Computed values

r2SCAN gives the (010) face of triclinic zinc molybdenum oxide (outermost layer O, subsurface 2 O and Mo) an E − E_VBM of occupied surface states of 0.26 eV and an isotropic part of the surface stress tensor (positive for tension) of 0.6 N/m.